r²SCAN predicts that CaPbO3 (Pnma) has a magnetization M of 0.00 Bohr magnetons per atom. HSEsol gives the potassium sodium zinc antimonide KNa₂Zn₃Sb₃ (#187) an E_form of -0.37 eV atom⁻¹.